Simulation summary

Calculations on substitutional phosphorus on an titanium site in a-Ru50Ti50 (averaged over sites) with PBEsol on r2SCAN geometries (remark: not checked against measurements; a learned potential made the glass; only 1 site gave a value) yield an E_sub (vs. bulk P and bulk Ti) of -0.83 eV.
With harmonic transition-state theory on RPBE//rev-vdW-DF2, we obtain for the reaction Si2Cl6* → 2 SiCl3* on Co/Si-terminated CoSi(100) precovered with 20.5 Co per nm² (slab area 1.17 × 10⁻¹⁴ cm² per cell) (remark: the path may rise further; only an estimate, as no saddle converged; may be too fast, as any rise to the separated fragments isn't counted; further bonds break past the saddle) a log10 of the fraction of gas-phase collisions with the surface that lead to reaction at 300 °C of -13.9.
Calculations on the elementary step SiHCl3* → SiCl3* + H* on NiSi(111) (Ni/Si termination) precovered with 1.9 cyclopentadienyl (Cp) per nm² (slab area 1.54 × 10⁻¹⁴ cm² per cell) with RPBE//rev-vdW-DF2 (remark: the saddle is mainly another motion than the bond's breaking) yield a TS energy vs. gas-phase reactant of 0.61 eV.
Calculations on an O atom (neighbours Ga at 1.85 Å (which has 4 O), Ga at 1.92 Å (4 O), In at 2.11 Å (5 O); 2.26 Å from the defect) at an O vacancy (charge +2; the missing O was bonded to 1 In and 2 Ga; nearest metals Ga at 2.0 Å, Ga at 2.3 Å, In at 2.5 Å, Ga at 2.9 Å and Ga at 3.1 Å) in amorphous oxide of In and Ga in the atomic ratio 1:2 with r2SCAN with a full core hole (remark: such values missed their lab check; a learned potential made the glass) yield an O K-edge XAS onset shift vs. the same atom in the defect-free structure of 0.27 eV and an O K-edge NEXAFS centroid shift referenced to the same atom without the defect of -0.62 eV.
Calculations on the gas-phase insertion SnCl2 + GeH2 → Sn(GeH2Cl)Cl with ωB97M-V//ωB97X-D3(BJ) (remark: the bond is only partly broken in the product) yield an enthalpy change of the reaction at 298 K of -133.0 kJ/mol, a Gibbs free energy of the products relative to the reactants at 100 °C and 1 bar of -76.8 kJ/mol, a Gibbs free energy of the products relative to the reactants at 200 °C and 1 bar of -61.4 kJ/mol, a Gibbs free energy of the products relative to the reactants at 300 °C and 1 bar of -46.2 kJ/mol and a Gibbs free energy of the products relative to the reactants at 400 °C and 1 bar of -31.0 kJ/mol.
Calculations on the band of the antisymmetric deformation of CH3 bonded to Si (6 modes per cell) at the reacting site after the step SiMe3Cl → SiMe3* + Cl* on bare Si(100), with buckled dimers (p(2×2)) (1.2 nm² cell) with r2SCAN+rVV10 (remark: not checked against measurements; the product may have lower forms) yield an IR intensity per cell from the dynamic dipole normal to the surface of 3.8 km/mol.
Calculations on a Si-on-B substitution paired with a vacancy on the B sublattice in BN (F-43m) (charge -2, atom: N with 3 B at 1.46 Å, 1.7 Å from the defect) with r2SCAN ΔSCF (remark: such values missed their lab check) yield a N 1s core-level binding energy shift from the defect-free crystal of -3.72 eV, an initial-state N 1s binding-energy shift with respect to the pristine crystal of -3.93 eV and a screening contribution to the N 1s binding-energy shift with respect to the pristine crystal of 0.21 eV.
Calculations on perovskite-type SrZrO3 co-doped on the Zr sublattice with 1 Mg and 1 W per 8 formula units (lowest in energy of the arrangements tried, relaxed to σij = 0, P-1 space group) with r2SCAN+rVV10 (remark: not checked against measurements) yield an O contribution to the valence band maximum of 0.93, a Sr contribution to the valence band maximum of 0.05, a W contribution to the conduction band minimum of 0.62, an O contribution to the conduction band minimum of 0.20 and a Zr contribution to the conduction band minimum of 0.17.
With rev-vdW-DF2, we obtain for an ordered monolayer of the phosphonic acid C10H6F17O3P (R-PO(OH)2 → RPO3H* + ½ H2, R = 1H,1H,2H,2H-perfluorodecyl) on bare Rh(111) (2.68 molecules per nm², 1 per cell) (remark: not checked against measurements) a ΔE_rxn per molecule (vs uncoated surface + gas, negative if favourable) of -1.89 eV, a SAM formation energy per area vs the unfunctionalized surface and gas-phase precursor (favorable when negative) of -5.1 eV/nm² and a work function of the bare surface of 5.45 eV.
With rev-vdW-DF2, we obtain for the reaction SiIN(CH3)2* → SiN(CH3)2* + I* on Si/Ti-terminated Ti5Si3(0001) (remark: not checked against measurements; the program warned about an electronic state) a reaction energy with each species adsorbed separately of -0.97 eV.
With DFT-r2SCAN, we obtain for a Ca-on-Al substitution paired with a Ge-on-Al substitution in alpha-Al2O3 (lowest-energy configuration for each charge state) (remark: not checked against measurements) an E(+/0) - E_VBM of 0.11 eV, a pressure coefficient of the energy separation from the VBM up to the (+1/0) level of -4 meV/GPa and a d[EC − ε(+1/0)]/dP of 54 meV/GPa.
Calculations on the band of the rock of NH2 bonded to Si (the lower in wavenumber of 2 such; 2 modes per cell) at the reacting site after the step N-H* + MoCl5 → N-MoCl4* + HCl on β-Si3N4(0001) with 6.0 NH2 and 6.0 NH per nm² (1.5 nm² cell) with DFT-PBEsol (remark: not checked against measurements; other bonds also changed, which the equation doesn't show; the product may have lower forms) yield an IR intensity per cell from the dynamic dipole normal to the surface of 1.1 km/mol.
With HSE06-D3(BJ) on r2SCAN+rVV10 geometries, we obtain for single Se atom on free-standing 1H-MoS2 (monolayer), two S vacancies, one per face, at the shortest possible distance (at the penetration transition state) (remark: bonds of the sheet break open) a net spin magnetisation of 2 μB, a size of the largest atomic magnetic moment antiparallel to the main moment, integrated over its PAW sphere of 0.11 μB, a largest per-atom magnetic moment, absolute size within its PAW sphere of 0.67 μB and a calculated electronic bandgap at the Gamma point (periodic sheet, 79 atoms) of 1.32 eV.
With ωB97X-D3(BJ), we obtain for the pre-reaction complex of the gas-phase protolysis Hf(NH2)Cl3 + NH3 → Hf(NH2)2Cl2 + HCl (S = 0) a molar entropy at 298 K and 1 bar referenced to the isolated reactants of -166.0 J/(mol K) and a net charge of the first reactant fragment from Hirshfeld population analysis of -0.27 e.
With DFT-r2SCAN, we obtain for GeTe (R3m) (polar rhombohedral structure, in biaxial tension in (11-20), equal strains in the plane, free along its normal) a minimum acoustic tensor eigenvalue ρv² under 6% biaxial strain of 1.2 GPa.
Calculations on gaseous TiCl3(StBu) (name: (tert-butanethiolato)trichlorotitanium) with binary-encounter-Bethe (BEB) theory on G0W0 levels//ωB97X-D3(BJ) (remark: not checked against measurements) yield an electron-impact total ionization cross section (TICS) at 70 eV of 28.9 Å², an electron-impact total ionization cross section (TICS) at 100 eV of 27.8 Å², an electron-impact total ionization cross section (TICS) at 200 eV of 21.6 Å², an electron-impact total ionization cross section (TICS) at 500 eV of 12.5 Å² and an electron-impact total ionization cross section (TICS) at 1000 eV of 7.52 Å².